formula  system  method  remark  base-10 logarithm of the equilibrium fractional coverage of the intact adsorbate at 250 °C, without reactions
a-SiO$_{2}$ with an OH site density of 4.1 sites/nm²  2,2,6,6-tetramethyl-3,5-heptanedione (enol) adsorbed, at a gas pressure of 10 Pa, in a 1.45 nm² simulation cell  transition-state theory on optB88-vdW//r²SCAN+rVV10  not checked against measurements; one patch of a glass that a learned potential made; the slab has a lower form  -0.8